Simulation summary

P3121 Se(10-10) on P-4m2 AlGaAs2(100) [zincblende (110)]; r²SCAN+rVV10 with HSE06 band edges; valence-band offset (Se minus AlGaAs2): 0.156 eV; conduction-band offset (Se minus AlGaAs2): -0.0188 eV
Fm-3m TiN(100) on Fm-3m K2O(111); r²SCAN+rVV10 (remark: this method failed a lab check: work of separation); ideal work of separation: 0.324 J m⁻²
P4/mmm NbRu(101) on I41/amd HfSiO4(110); r²SCAN+rVV10; d_min (film–substrate): 2.17 angstrom; interfacial dipole shift: -0.196 eV
orthorhombic BaSi2O5 (100) on top of monoclinic Y2SiO5 (11-1); r²SCAN+rVV10; ideal work of separation: 1.06 J m⁻²; d_min (film–substrate): 2.25 angstrom; interfacial dipole shift: -1.66 eV
cubic Al (111) on top of rhombohedral RbLaS2 (0001); r²SCAN+rVV10; d_min (film–substrate): 3.67 angstrom; interfacial dipole shift: 1.69 eV
Be(0001) on LaOCl(001) (matlockite structure); r²SCAN+rVV10 with HSE06 band edges; Schottky barrier height for electrons: 2.74 eV
rhombohedral trifluoride-type AlF3 (10−10) with an Au (111) overlayer; r²SCAN+rVV10 (remark: this method failed a lab check: a work of adhesion's change between two substrates); ideal work of separation: 0.200 J m⁻²; work of adhesion W_ad (at most 2γ_metal): 0.198 J m⁻²; Young contact angle θ_Y: 147 °
P21/c As2Se3(010) on C2/m BiSe2(100); r²SCAN+rVV10 with HSE06 band edges; valence-band offset (As2Se3 minus BiSe2): -0.254 eV; conduction-band offset (As2Se3 minus BiSe2): 0.767 eV
orthorhombic LaRh (010) on top of tetragonal La2BiO2 (101); r²SCAN+rVV10; ideal work of separation: 1.38 J m⁻²; d_min (film–substrate): 2.46 angstrom; work function difference (LaRh minus La2BiO2): -0.333 eV
Fm-3m TaC(100) on Fm-3m CaO(100); r²SCAN+rVV10 with HSE06 band edges (remark: this method failed a lab check: a barrier's change between two metals on one substrate); Schottky barrier height for electrons: 1.56 eV; Schottky barrier height for holes: 3.75 eV
trigonal PtSe2 (0001) on top of monoclinic Cu2GeS3 (010); r²SCAN+rVV10 (remark: this method failed a lab check: work of separation); ideal work of separation: 0.242 J m⁻²
In0.6875Ga0.3125P–Ge heterointerface grown on Ge(110); HSE06 + SOC (remark: this method failed a lab check: barrier for electrons); conduction-band offset (Ge minus In0.6875Ga0.3125P): -0.108 eV
P63/mmc V2AlC(10-10) on Fm-3m CaTe(100); r²SCAN+rVV10 with HSE06 band edges (remark: this method failed a lab check: a barrier's change between two metals on one substrate); Schottky barrier height for electrons: 0.915 eV; Schottky barrier height for holes: 1.11 eV
Hg0.1875Mg0.8125Te/Cd0.75Mg0.25Te on CdTe(110); HSE06 + SOC; conduction-band offset (Cd0.75Mg0.25Te minus Hg0.1875Mg0.8125Te): -0.0892 eV; valence-band offset (Hg0.1875Mg0.8125Te minus Cd0.75Mg0.25Te): -0.255 eV; theoretical E_g(Hg0.1875Mg0.8125Te): 1.98 eV; theoretical E_g(Cd0.75Mg0.25Te): 1.64 eV
MgI2 on BiClTe; HSE06 with r²SCAN's spin-orbit shift; theoretical E_g(BiClTe): 1.54 eV; theoretical E_g(MgI2): 4.25 eV
cubic TmTl (110) on top of cubic LiAlSi (110); r²SCAN+rVV10 (remark: this method failed a lab check: work of separation); ideal work of separation: 1.54 J m⁻²